Formula	Case	Theory	Remark	E_act vs. separately adsorbed reactants [eV]
the reaction Ru(acac)2(CO)2* + O* → Ru(acac)(CO)2* + CH3C(O)2CHC(CH3)O* on Ru(10-11)	acac: acetylacetonate	rev-vdW-DF2	this method missed its lab check; the saddle is only one stage's, and another may be higher; the barrier may be far too high, as the path may not begin at the reactant's lowest pose; DFT didn't follow the whole path	1.89